1. Si(100)-(2×1), with one H on each dimer atom, after adding 5.1 HF per nm², one impact of a neutral 25 eV Ar atom, incident along the normal, on a line that passes 1.55 Å from F 0.4 Å above the top and 1.44 Å from Si 0.5 Å below the top, slab at 0 K, at the moment of the greatest force on the projectile: RPBE on r2SCAN geometries (remark: not checked against measurements; one trajectory, not a mean) potential energy (relative to the slab at rest and the projectile far away) 4.68 eV
2. vacant N site near the junction of Si3N4 with the (111) surface of Si, 3.2 Å into the amorphous Si3N4 from interface 1, at a site bonded to 3 Si, Fermi level at the VBM of Si, against N2 molecules: HSE06 (remark: one site in one model; not checked against measurements) formation energy (charge +1) 4.41 eV, formation energy (charge 0) 4.71 eV, formation energy (charge -1) 5.61 eV
3. single Nb atom adsorbed on Cu(110): transition-state theory on r2SCAN+rVV10 (remark: this method missed its lab check on barriers; the adatom is metastable, as it's lower once it enters or rearranges the surface; functionals disagree on its spin) rate per path of hopping in the easiest direction (25 °C) 3e+09 s⁻¹, rate per path of hopping in the easiest direction (100 °C) 1.1e+10 s⁻¹, rate per path of hopping in the easiest direction (250 °C) 4.9e+10 s⁻¹
4. N replacing O near the interface of an amorphous HfO2 layer on amorphous InGaZn4O7, 0.7 Å into the amorphous HfO2 from interface 2, at a site bonded to 3 Hf, Fermi level at the VBM of amorphous InGaZn4O7, against N2 molecules and O2 molecules: HSE06 (remark: one site in one model; not converged with the cell's size; not checked against measurements) formation energy (charge +1) 2.86 eV
5. a shorted capacitor of polar (Pca21) Hf0.5Zr0.5O2 (001) between O-ended IrO2(100) electrodes, 8 cation planes thick, ordered alloy, rutile IrO2 strained to fit the film, abrupt single-domain model, polarization counted from cubic fluorite, with 1/2 O removed and 1/2 F added for each outermost cation at its top interface, polarized away from the top interface: PBEsol with a finer k-mesh on r2SCAN+rVV10 geometries (remark: not checked against measurements; the reference film became distorted at an interface; includes any change in the interface's reconstruction) energy change from the stoichiometric interface (relative to O2 and F2 at 0 K, uncorrected) -1.12 eV per O replaced
6. bare TiC(100), ordered monolayer of the thiol C10H5F17S (R-SH → RS* + ½ H2, R = 1H,1H,2H,2H-perfluorodecyl): r2SCAN+rVV10 on rev-vdW-DF2 geometries (remark: not checked against measurements; a small difference, which magnifies errors) reaction energy per added molecule (on going from 2.68 to 3.06 per nm², negative if favourable) -0.7 eV, reaction energy per added molecule (on going from 3.06 to 3.57 per nm², negative if favourable) -1.6 eV
7. As2Se3 glass, one CH4 molecule: rev-vdW-DF2 on r2SCAN+rVV10 geometries (remark: not checked against measurements; a learned potential made the glass) solution energy at the lowest site (from the free gas, negative if bound, median over 5 cells) -0.10 eV
8. (44-83) boundary between twin-related grains of WC-type TaN: PBEsol + Landauer transport (remark: the same calculation in r2SCAN missed its lab check on pure metals' clean boundaries; a lower structure may exist; sensitive to the cell, as the crystal has few channels; its magnetic state is unsure) specific resistance of one spin channel alone (spin up) 79.3 fΩ m², specific resistance of one spin channel alone (spin down) 79.3 fΩ m²
9. one Re adatom on free-standing monolayer 1H-MoS2 with three vacant S columns around one ring: RPBE on r2SCAN+rVV10 geometries (remark: the same calculation in r2SCAN+rVV10 missed its lab check; a lower state that displaces an atom of the sheet isn't counted) binding energy (at its deepest site, against the free atom, positive if bound) 5.77 eV, energy relative to an adatom on the pristine sheet (at its deepest site) -4.79 eV
10. the aqueous cleavage of the Ti-O bond of Ti(OH)3-OTi(OH)3 (a cluster model of TiO2) by acid hydrolysis with H3O⁺, 1 further explicit water, etchant at 1 mol/L, hydrolysis: LC-ωPBE-D3(BJ)/SMD//B3LYP-D4 (remark: this method missed its lab check; the change with temperature is unreliable; the metal has fewer neighbors than in many solids, so may react far more easily than its film; the metal may hold too few waters; with so few waters the barrier may be far off; ωB97M-V's barriers on metals are below measured ones; forms with a further bridge, which can be much lower, were left out) log10 of the Eyring rate per bond in s⁻¹ (80 °C, 1 mol/L of etchant) 6.0, log10 of the Eyring rate per bond in s⁻¹ (160 °C, 1 mol/L of etchant) 7.1
11. amorphous indium zinc oxide with an atomic In:Zn ratio of 1:3, O atom (bonded to 2 In and 2 Zn; 3.41 Å from the defect) at an O vacancy holding one H (charge -1; as H on metal; the missing O was bonded to 1 In and 3 Zn; nearest metals Zn at 1.3 Å, In at 2.0 Å, Zn at 2.1 Å, Zn at 2.3 Å and Zn at 3.1 Å): r2SCAN (remark: such values missed their lab check; a learned potential made the glass; it may ionize in a larger cell; metals trap two of the electrons, and in HSE06 such forms are almost never as stable as charge +1) quadrupole coupling C_Q of ¹⁷O -1.72 MHz, field-gradient asymmetry η 0.77
12. cubic ordered Mg0.125Zn0.875Se in F-43m, #216, point defect Fe(i), an ordered alloy: r2SCAN Bader charge of the Fe atom (defect charge +3) 1.04 e, Bader charge of the Fe atom (defect charge +2) 0.88 e, Bader charge of the Fe atom (defect charge +1) 0.61 e, Bader charge of the Fe atom (defect charge 0) 0.34 e